First-principles data

Task: estimate the AM05 result for Pd3Ni3Cd2N2 [No. 99].
Answer: D(E) averaged from about 0.2 eV below to about 0.2 eV above E_F 0.612 states/eV per atom

Q: What does rev-vdW-DF2 give for CoAuAs4 [No. 12]?
A: The D(E) averaged from about 0.2 eV below to about 0.2 eV above E_F is 0.519 states/eV per atom.

Q: What does LDA (VWN) give for A15 V3Pb [No. 223]?
A: The D(E) averaged from about 0.2 eV below to about 0.2 eV above E_F is 1.403 states/eV per atom.

Task: estimate the TPSS result for Nb2W2Mo [No. 8] (biaxial ε_∥ = +1.5%, (001) plane).
Answer: D(E) averaged from about 0.2 eV below to about 0.2 eV above E_F 0.520 states/eV per atom

Task: estimate the PBE+D3 result for CuSbF2Br2 [No. 99] (in the CuSbF2Cl2 lattice).
Answer: D(E) averaged from about 0.2 eV below to about 0.2 eV above E_F 0.090 states/eV per atom

Task: estimate the GGA-PBE result for WGe [No. 187].
Answer: D(E) averaged from about 0.2 eV below to about 0.2 eV above E_F 0.295 states/eV per atom and mean magnitude of the group velocity on the Fermi surface 4.824 10⁵ m/s

Task: estimate the GGA-PBE result for Sn2Cd3Se4Te [No. 107].
Answer: D(E) averaged from about 0.2 eV below to about 0.2 eV above E_F 0.121 states/eV per atom

Task: estimate the r2SCAN+rVV10 result for RuNiGeSi [P21/m] (+4.5% biaxial strain in the (010) plane).
Answer: D(E) averaged from about 0.2 eV below to about 0.2 eV above E_F 0.412 states/eV per atom